Ga4Mn3AcO12 (Im-3, cubic); r2SCAN+U; per-atom electron population of the occupied Mn(3d) states: 4.9; band center ε_3d − E_VBM of occupied Mn states: -2.96 eV; per-atom electron population of the occupied Ga(4s) states: 0.5; band center ε_4s − E_VBM of occupied Ga states: -5.86 eV; per-atom electron population of the occupied Ga(4p) states: 0.7; band center ε_4p − E_VBM of occupied Ga states: -3.72 eV
AlZn2Ir2NiHf3 (Amm2, orthorhombic); DFT-r2SCAN; per-atom electron population of the occupied Hf(5d) states: 3.2; band center ε_5d − EF of occupied Hf states: -2.82 eV; per-atom electron population of the occupied Ni(3d) states: 8.9; band center ε_3d − EF of occupied Ni states: -1.93 eV; per-atom electron population of the occupied Ir(5d) states: 8.0; band center ε_5d − EF of occupied Ir states: -3.36 eV